DFT results

compound & space group & system & theory & remark & result \\
\hline
breakup of surface-bound CH$_{3}$O into surface-bound CH$_{3}$ and O fragments on (021)-oriented, Si-terminated C49 TiSi$_{2}$ (crystal axes chosen so that a < c < b) & - & - & harmonic transition-state theory on rev-vdW-DF2 & this method missed its lab check on barriers & log₁₀ of the forward rate constant k$_{f}$ (s⁻¹) at 200 °C -2.1; log₁₀ of the forward rate constant k$_{f}$ (s⁻¹) at 300 °C 0.6; log₁₀ of the forward rate constant k$_{f}$ (s⁻¹) at 400 °C 2.5; log10 of the reverse rate constant in s⁻¹ at 300 °C, per site at unit coverages -9.8 \\
Au$_{2}$PbP$_{2}$ & Cmcm, No. 63 & structure optimized with r2SCAN, axes chosen so that b > c > a & HSE & - & ballistic conductance per unit area across the (001) plane 0.438 ×10¹⁵ S/m²; ballistic conductance per unit area across the (100) plane 0.503 ×10¹⁵ S/m²; ballistic conductance per unit area across the (010) plane 0.379 ×10¹⁵ S/m²; ballistic conductance per unit area across the (110) plane 0.506 ×10¹⁵ S/m²; ballistic conductance per unit area across the (101) plane 0.508 ×10¹⁵ S/m²; ballistic conductance per unit area across the (011) plane 0.442 ×10¹⁵ S/m² \\
Si(110) slab with H atoms on the remaining surface sites & - & band of the twist of SiH2 bonded to C and Si (mixed with the rock of CH3 bonded to Si; bend of SiH bonded to three Si; one mode per cell) at the reacting site after the step SiH3CH3(g) → SiH2CH3* + H* (at two bonded surface atoms (bare Si and bare Si)), in-plane cell area of 1.3 nm² & GGA-PBEsol & not checked against measurements; the product may have lower forms; rough, from few k-points & IR band intensity per simulation cell (sum over both field directions parallel to the surface) 19 km/mol \\
an extra O atom in amorphous Al60Ti40 & - & in one cell, at the highest saddle of the easiest endless path, with nearby atoms Al 1.89, Ti 2.00, Ti 2.00, Al 2.04 Å away & r²SCAN & a learned potential made the glass & rough estimate of the partial volume of oxygen 6.8 Å3; change in the cell's magnetic moment on adding O -0.25 μB; largest shift in a host atom's position (one titanium atom) 0.42 Å \\
a-Ga$_{2}$O$_{3}$ & - & Ga atom (neighbours O at 1.81, 1.88, 1.89 and 1.93 Å; nearest metal Ga at 3.01 Å; 4.31 Å from the defect) at an O vacancy (charge +1; the missing O was bonded to 3 Ga; nearest metals Ga at 1.7 Å, Ga at 1.9 Å, Ga at 2.5 Å, Ga at 3.0 Å and Ga at 3.5 Å) & LAK on r2SCAN geometries & a learned potential made the glass; this form is never the stable one in HSE06 & integrated s spin density within the atom's PAW sphere 0.003 electrons; p component of the local spin magnetization in the PAW sphere 0.005 electrons; on-site d spin population (PAW sphere) 0.001 electrons \\
Cl atom loss on electron ionization of gaseous Hf(SiCl$_{3}$)Cl$_{3}$ leaving a rearranged Hf(SiCl$_{3}$)Cl$_{2}$⁺ cation and 2 free electrons & - & - & ωB97M-V//ωB97X-D3(BJ) & not checked against measurements & thermochemical threshold E$_{th}$(0 K) 11.48 eV \\
gas-phase ion-pair formation e⁻ + TiCp(OMe)2 → TiCp(OMe)⁺ + OCH3⁻ + e⁻ & - & - & r2SCAN-D4//ωB97X-D3(BJ) & not checked against measurements & thermochemical threshold E$_{th}$(0 K) 8.95 eV \\
gaseous GaHMe2 & - & name: hydridodimethylgallium & r2SCAN-D4//ωB97X-D3(BJ) & this method's mean absolute error is over its lab check's limit & vertical ionization energy 9.59 eV \\
two-atom system of uncharged Sr and Os in free space & - & lowest-energy state found, μ > 0 for Os(δ+) polarity & scalar-relativistic r2SCAN & - & permanent dipole moment (PDM) at R = 0.8 Å 0.26 D; permanent dipole moment (PDM) at R = 0.9 Å -0.39 D; permanent dipole moment (PDM) at R = 1 Å -0.08 D; permanent dipole moment (PDM) at R = 1.1 Å 0.22 D; permanent dipole moment (PDM) at R = 1.2 Å 0.21 D; permanent dipole moment (PDM) at R = 1.3 Å -0.07 D \\
Rh (metallic rhodium) & Fm-3m, No. 225 & cleavage fracture on a (111) plane decorated with Mg_Rh substitutional defects, magnesium sheet concentration 4.0/nm², equivalent to 1 in every 4 primitive planar cells, neutral supercell, split at an interlayer distance of 2.19 Å & r²SCAN & not checked against measurements & relaxed W$_{sep}$ (total for the two surfaces) 4.29 J m-2 \\
the reaction Mo((CH3)3CNH)((CH3)3CN)(NH3)* → Mo((CH3)3CN)2(NH3)* + H* on Mo/N-terminated β-Mo2N(001) & - & - & harmonic transition-state theory on r2SCAN+rVV10//rev-vdW-DF2 & the same calculation in rev-vdW-DF2 missed its lab check on barriers; the program warned about an electronic state; the barrier may be too low, as DFT didn't follow the whole path & log₁₀ of the forward rate constant k$_{f}$ (s⁻¹) at 200 °C 3.9; log₁₀ of the forward rate constant k$_{f}$ (s⁻¹) at 300 °C 5.5; log₁₀ of the forward rate constant k$_{f}$ (s⁻¹) at 400 °C 6.7; log10 of the reverse rate constant in s⁻¹ at 300 °C, per site at unit coverages 2.2 \\
gaseous Ir(C2H4)(CO) & - & name: carbonyl(ethylene)iridium & ωB97M-V//ωB97X-D3(BJ) & - & Ir 5d contribution to the hole orbital after ionisation without geometry relaxation 55 %; Ir 6s contribution to the hole orbital after ionisation without geometry relaxation 36 %; C 2p contribution to the hole orbital after ionisation without geometry relaxation 6 %; RMS radius of the vertically ionized orbital 1.5 Å \\
SiH$_{2}$F$_{2}$* ⟶ SiHF$_{2}$* + H* at the Ni-terminated (100) facet of δ-phase Ni$_{2}$Si (lattice constants b < a < c) & - & - & RPBE//rev-vdW-DF2 & not checked against measurements & reaction energy with each species adsorbed separately -0.01 eV \\
Sc on the Hf sublattice at the 180° domain boundary on (100) in polar orthorhombic HfO$_{2}$ (Pca2_1, No. 29) & - & wall without tetragonal-mode reversal or polar-layer shift, moving with O kept inside its cation tetrahedron, one q = -1 defect per 51 Å² of wall, located at (0, 0, 0) in the non-polar parent cell & LDA on r2SCAN+rVV10 geometries & not checked against measurements; the fixed cell favours places midway through a step; depends on the cell's width; uncorrected for its images' field, which can attract the wall & energy barrier for the DW to step through the point defect, easy direction of motion 0.339 eV; barrier to the wall stepping through the defect in the less favorable direction 0.342 eV; overall migration barrier of the domain wall past the defect in the easier direction 0.347 eV; overall activation energy for the domain wall to cross the defect, harder direction 0.349 eV \\
trimethylgallium, Ga(CH3)3, on bare Co(0001) & - & undissociated, 1.19 molecules/nm² & vdW-DF2 & the same calculation in r2SCAN+rVV10 missed its lab check; at best metastable, as a reacted form is lower in r2SCAN+rVV10 & E$_{ad}$ (negative values indicate attraction to the surface) -0.47 eV \\
W-site Zr paired with a neighbouring S vacancy in free-standing ML 2H-WS$_{2}$ & - & - & dielectric-dependent range-separated hybrid r2SCAN & such values missed their lab check & acceptor ionization energy (0/-) 1.16 eV; acceptor level (0/-) below E$_{c}$ 1.77 eV; ε(0/-1) vs. vacuum -5.27 eV; double acceptor level (-/2-) above E$_{v}$ 2.13 eV; double acceptor level (-/2-) below E$_{c}$ 0.80 eV; ε(-1/-2) vs. vacuum -4.30 eV \\
gaseous ZrCpF⁻ & - & quartet, anion of: (cyclopentadienyl)fluorozirconium & ωB97X-D3(BJ) & a ground state's spin is unsure & zero-point vibrational energy 2.286 eV \\
gas-phase MgCl⁺ production via e⁻ + Mg(CF$_{3}$)Cl → MgCl⁺ + CF$_{3}$ + 2e⁻ & - & - & CCSD(T)//ωB97X-D3(BJ) & not checked against measurements & thermochemical threshold E$_{th}$(0 K) 10.53 eV \\
amorphous InGaZnO$_{4}$ generated with a cooling rate of 3 K/ps & - & O atom (bonded to 1 In, 1 Ga and 2 Zn at 1.87 to 2.18 Å), defect-free, melt-quenched sample 1 & HSE06 on r2SCAN geometries & such values missed their lab check; a learned potential made the glass & nuclear quadrupole coupling constant C_Q of ¹⁷O -2.53 MHz \\
step c-[CH$_{2}$CH$_{2}$CH$_{2}$CHCH](ad) → c-[CH$_{2}$CH$_{2}$CHCHCH](ad) + H(ad) on the Si-terminated (011) facet of PtSi (b < a < c) & - & - & rev-vdW-DF2 & this method missed its lab check; no saddle, as the path falls straight to the products & energy barrier of the proposed pathway from the adsorbed reactant 1.12 eV; maximum energy along the proposed reaction path, relative to the gas-phase reactant -0.72 eV \\
SiO$_{2}$(101) (α-cristobalite, single SiOH: 4.9 nm⁻²) & - & Sc atom (bonded to 11 C, and to O of the surface) of intact adsorbed ScCp3, surface coverage 0.61 nm⁻² & r2SCAN+rVV10 & partly dissociated, with a bond stretched by over 18% & length of the shortest scandium–carbon bond 2.43 Å; longest Sc–C bond 2.53 Å; bond length between adsorbate Sc and surface O 2.34 Å; z − z(top heavy atom of the adsorbate-free surface) 2.2 Å \\
amorphous HfO$_{2}$ surface with an F coverage of 6.7 nm⁻² & - & ligand transfer F* + AlCl2(CH3) → Cl* + AlFCl(CH3), which hands Cl to a top Hf atom (originally bonded to 5 F and 1 O), surface area of 1.19 nm² per cell & rev-vdW-DF2//r2SCAN+rVV10 & not checked against measurements; one patch of a glass that a learned potential made; the surface is metastable, as it has a lower form & E$_{ads}$ of the reactant prior to reaction (more negative = stronger binding) -1.86 eV; ΔE$_{r}$ from isolated reactants to desorbed products 0.00 eV; energy of the adsorbed product state with respect to the separated reactants -1.69 eV; desorption energy of the volatile product 1.69 eV \\
gas-phase reaction ZnCl(NHEt) → ZnCl + NHEt & - & - & a collision-limit estimate on ωB97M-V//PBE0-D3(BJ) & not checked against measurements & log10 of an upper bound on the high-pressure rate constant in s⁻¹ at 200 °C -16.1; log10 of an upper bound on the high-pressure rate constant in s⁻¹ at 300 °C -10.1; log10 of an upper bound on the high-pressure rate constant in s⁻¹ at 400 °C -5.9 \\
two-atom system of uncharged Be and Rb in free space & - & lowest electronic state found, interaction energy divided by the bare nuclear Coulomb repulsion & scalar-relativistic r2SCAN & not checked against measurements & screening function at an interatomic distance of 0.35 Å 0.153; screening function at an interatomic distance of 0.4 Å 0.127; screening function at an interatomic distance of 0.45 Å 0.104; screening function at an interatomic distance of 0.5 Å 0.0866; screening function at an interatomic distance of 0.6 Å 0.0617; screening function at an interatomic distance of 0.7 Å 0.0461 \\